rev-vdW-DF2 gives the band of the bend of SiH bonded to three Si (mixed with the Si-N stretch of NH2 bonded to Si; 7 modes per cell) at the reacting site after the step N-H* + HfCl4 → N-HfCl3* + HCl on NH₂/H-terminated Si(100)-(2×1) (one of each per dimer, all NH₂ on the same side of the dimer row) (cell area 1.2 nm²) (remark: not checked against measurements; the product may have lower forms; less sure, as it couples to atoms that were held) an absolute IR intensity A per cell (E-field perpendicular to the surface) of 7.6 km/mol. PBEsol on r2SCAN+rVV10 geometries predicts that Sn in place of Al at the 180° domain wall on (10-10) in wurtzite AlN (the zigzag inversion boundary IDB*, charge +1, one defect per 93 Å² of wall, wall moving held flat) (remark: not checked against measurements; uncorrected for its images' field, which can attract the wall) has an energy barrier for the domain wall to step through the defect in the easier direction of 2.775 eV, an activation energy for the domain wall to step through the defect (harder direction) of 2.841 eV, an overall activation energy for the domain wall to cross the defect, easier direction of 2.971 eV and a highest overall energy barrier for domain-wall motion past the defect in the harder direction of 2.984 eV. r2SCAN+rVV10 gives one H2O molecule in Si₄O₅N₂ (amorphous) (at one cell's bottleneck, in a ring of 6 Si, 3 N and 3 O atoms, centred 1.77 Å from the nearest atom of the undisturbed glass, closest contact H to N 1.87 Å, at the transition state) (remark: a learned potential made the glass; for the intact gas, which may also react with the glass) a rigid-host harmonic ω_max of the guest of 3730 cm^-1, a harmonic wavenumber ν̃ of the 2nd highest guest mode in a rigid glass matrix of 3640 cm^-1, a 3rd highest harmonic frequency of the guest (host atoms fixed) of 1610 cm^-1, an ω_harm of the guest (4th highest mode, fixed host) of 650 cm^-1, an ω_harm of the guest (5th highest mode, fixed host) of 610 cm^-1 and an ω_harm of the guest (6th highest mode, fixed host) of 450 cm^-1. HSE06 on r2SCAN geometries predicts that an H atom (neighbours Ga at 1.58 Å (which has 3 O), Ga at 2.06 Å (5 O); nearest O at 2.42 and 2.62 Å) at an O vacancy holding one H (charge +1; as H on metal; the missing O was bonded to 3 Ga; nearest metals Ga at 1.8 Å, Ga at 2.0 Å, Ga at 2.0 Å, Zn at 3.2 Å and Ga at 3.4 Å) in amorphous ternary oxide containing gallium and zinc in a mole ratio of 5 to 1 (remark: such values missed their lab check, which had only other elements; a learned potential made the glass; includes a lasting rearrangement of the glass) has a ²H quadrupole coupling constant C_Q of 0.081 MHz and an electric-field-gradient (EFG) asymmetry η of 0.25. PBEsol predicts that the band of the wag of NH2 bonded to two Si (one mode per cell) at the reacting site before the step N-MoF5* + N2H4 → N-MoF4(NHNH2)* + HF (earlier: MoF6 binds at N-H and loses F as HF; one surface proton had also moved) on β-Si3N4(0001) with 6.0 NH2 and 6.0 NH per nm² (1.5 nm² cell) (remark: not checked against measurements; rough, from few k-points) has a per-cell infrared absorption intensity summed over x and y in the surface plane of 240 km/mol. r²SCAN gives a substrate-free layer, 1.75 nm thick, parallel to the (0001) plane of MoP (P6̄m2) (11 atomic planes, both outermost planes P, [112̄0] transport at 300 K, from projections onto atom-centered spheres) a G_layer/G_total (ballistic, layer 1 from the top, P) of 6.4 %, a G_layer/G_total (ballistic, layer 2 from the top, Mo) of 18.6 %, a G_layer/G_total (ballistic, layer 3 from the top, P) of 1.4 %, a G_layer/G_total (ballistic, layer 4 from the top, Mo) of 13.9 %, a G_layer/G_total (ballistic, layer 5 from the top, P) of 0.6 % and a G_layer/G_total (ballistic, layer 6 from the top, Mo) of 18.3 %. dielectric-dependent range-separated hybrid r2SCAN gives Cu on Mo's site in free-standing monolayer 2H-MoS2 a favored charge state with the Fermi energy at the gap centre of 0.00 e, a stable charge state, max. of 1 e and a lower end of the range of stable charges of -1 e. optB88-vdW//rev-vdW-DF2 predicts that HCOOH on Cp-precovered Rh(111) (1.9 Cp/nm²) (surface cell area 1.57 nm²) (remark: the same calculation in rev-vdW-DF2 missed its lab check on clean surfaces; an adsorbed state may be short-lived) has an adsorption energy E_ads (negative = bound) of -0.72 eV. CCSD(T)//ωB97X-D3(BJ) gives the gas-phase dissociative ionization e⁻ + CHF2Br → CHF2 + Br⁺ + 2 e⁻ a thermochemical reaction threshold ΔE(0 K) of 14.60 eV. rev-vdW-DF2 predicts that Hf(N(CH3)2)2(NH) adsorbed on Hf/N-terminated HfN(100) (remark: the program warned about an electronic state) has a total net Bader charge summed over the adsorbate atoms of -0.69 e, a ΔΦ (after minus before adsorption) at one adsorbate per 1.03 nm² of -0.19 eV and a highest adsorbate normal-mode frequency (harmonic approximation) of 3405 cm^-1. r²SCAN gives C on O's site next to N on O's site in monoclinic HfO2 (P21/c) (charge +3, at a 3-fold site of O, C1 symmetry, local vibrational mode: the only one, mainly a stretch of N-C) (remark: its lab check passed, but had no case like this) a Δω_harm (¹⁴N → ¹⁵N at the defect N) of -31.4 cm^-1 and a harmonic isotopic shift Δν relative to ¹²C on ¹³C labeling of the defect's C atom of -44.0 cm^-1. HSE06 predicts that O-deficient site (V_O) with added H close to the a-Al₂O₃/a-In₃GaZn₂O₈ interface (z = 6.7 Å into amorphous In₃GaZn₂O₈, with z = 0 at interface 2) (remark: one site in one model; shallow levels aren't counted; the passivant doesn't stay bonded at the defect; includes a wider rearrangement of the stack) has a stable charge state across the a-In₃GaZn₂O₈ band gap of 3 e.